First-principles data

When a parallel bilayer of InSe with its upper layer shifted 5/12 of the cell's long diagonal from AbbA AbbA stacking (under a vertical pressure of 8 GPa, sites lettered from the bottom, anions in capitals, AbbA BccB is at 1/3) is calculated with r2SCAN+rVV10 (remark: not checked against measurements), the energy (enthalpy) relative to AbbA BccB stacking is 50.08 meV per unit cell, the interlayer spacing d (between the facing atomic planes) is 2.484 Å and the electrostatic potential step Δφ across the slab (vacuum above minus below) is 5.5 mV.